Simulation summary

Formula & Space group & System & Functional & Isotropic ¹⁷O hyperfine coupling a [MHz] & Axial ¹⁷O hyperfine coupling b (A∥ = a + 2b) [MHz] & Quadrupole coupling eQVzz/h of ¹⁷O [MHz] & Field-gradient asymmetry η & Net spin on the atom (in its Voronoi cell) [electrons] & Net s spin on the atom (in its PAW sphere) [electrons] \\
\hline
α-quartz silica & No. 154 & Si-site Au, charge +1, spin 1, about C1 symmetry, nucleus: O with 1 Si at 1.65 Å and 1 Au at 1.87 Å, 1.87 Å from the atom with the most spin, the lower in isotropic coupling's size of 2 such & hybrid DFT (HSE06) & -11.4 & -27.2 & 7.81 & 0.88 & 0.329 & 0.005 \\